First-principles data

Compound & Case & Theory & Remark & O K-edge absorption cross section at the 1st of 2 peaks [Mb] & O K-edge XAS peak cross-section (peak 2 of 2) [Mb] \\
\hline
low-density a-InGaZnO$_4$ (ρ = 4.75 g/cm³) & O atom (neighbours Ga at 1.85 Å (which has 4 O), Zn at 2.01 Å (3 O), In at 2.06 Å (4 O)), defect-free quenched configuration #2, spectral broadening 1 eV, measured ZnO peak used as the energy calibration standard & LAK with a full core hole on r2SCAN geometries & not checked against measurements; a learned potential made the glass & 0.68 & 1.05 \\